First-principles data

- KNa4CuO2Te (space group P4/mmm, #123): HSE06 calculated bandgap energy 2.47 eV